First-principles data

[HISS] hydrogen interstitial near the heterointerface of an amorphous La2O3 film on amorphous SiO2, 1.6 Å into the amorphous La2O3 from interface 2, bonded to 1 La + 1 O at charge +1, bonded to 4 La at charge -1 (remark: one site in one model; a metastable level in HSE06; includes a wider rearrangement of the stack; the H stays a proton, with its electrons on the stack's own atoms; not converged with the cell's size; its depth differs with its charge; the same calculation in HSE06 missed its lab check): defect level (0/-1) above E_V of a-La2O3 = 2.75 eV